Computed values

## amorphous InGaZnO<sub>4</sub> (a-InGaZnO<sub>4</sub>), O atom (bonded to 1 In and 2 Ga; 3.03 Å from the defect) at an O vacancy holding one H (charge +1; as H on metal; the missing O was bonded to 3 In and 1 Ga; nearest metals In at 1.9 Å, In at 2.1 Å, Ga at 2.4 Å, In at 2.4 Å and Ga at 3.3 Å)
r2SCAN results
remark: such values missed their lab check; a learned potential made the glass; includes a lasting rearrangement of the glass; the sign means little, as η is near 1
¹⁷O quadrupole coupling constant (C_Q): 4.57 MHz
electric-field-gradient (EFG) asymmetry η: 0.99

## C<sub>2</sub>H<sub>6</sub>/amorphous SiO<sub>2</sub> adsorption system, dried surface with strained, exposed silicon and 1.4 free OH per nm², molecularly adsorbed at 0.69 per nm²
r2SCAN+rVV10 results
remark: one small patch, and a learned potential made the glass; the surface is metastable, as it has a lower form
closest-contact distance between adsorbate C and surface H atoms not bonded to each other: 2.35 Å
largest change in C-H bond length on adsorption: 0.004 Å
largest C-C bond length change, adsorbed minus free molecule: 0.001 Å